According to HSE06 hybrid DFT, the (10-11) surface of ilmenite-type ZnSnO3 (R-3) (4.4 Å film) has a surface energy of 1.60 J/m2.